Simulation summary

[r2SCAN] tetragonal Ag1 Al1 Be2 Te4 (101) surface [I-42m]: surface energy per unit area = 0.40 J m⁻²
[r2SCAN] orthorhombic Al1 As2 Au1 Li2 (011) surface [Pna21]: surface energy per unit area = 0.49 J m⁻²
[r2SCAN+rVV10] LiZr3Co3SnBi2 [P3m1], (01-12) surface, no spin (remark: may be polar): surface energy per unit area = 2.00 J m⁻²
[r2SCAN+rVV10] orthorhombic Al1 Bi2 Cs2 (310) surface [Pnma]: surface energy per unit area = 0.27 J m⁻²
[r2SCAN] rhombohedral Al1 Ca1 Cu2 (0001) surface [R-3m]: surface energy per unit area = 1.06 J m⁻²
[r2SCAN] triclinic Ca2 O7 V2 (102) surface [P-1]: surface energy per unit area = 0.62 J m⁻²
[r2SCAN] tetragonal Ca1 Co2 Fe2 (116) surface [I4/mmm] (remark: perhaps lowered by a distortion): surface energy per unit area = 1.49 J m⁻²
[r2SCAN] tetragonal B1 Be1 Ta1 (110) surface [I-4m2]: surface energy per unit area = 3.71 J m⁻²
[r2SCAN+rVV10] triclinic Br2 Cl1 I3 Nb1 Tl1 (10-1) surface [P1]: surface energy per unit area = 0.16 J m⁻²
[r2SCAN] monoclinic Cu5 Hg1 Se4 Sn2 Te4 (10-1) surface [P2]: surface energy per unit area = 0.37 J m⁻²
[r2SCAN] rhombohedral In1 O3 Sc1 (0001) surface [R3c]: surface energy per unit area = 1.55 J m⁻²
[r2SCAN+rVV10] orthorhombic I3 Mo1 (021) surface [Pmmn]: surface energy per unit area = 0.15 J m⁻²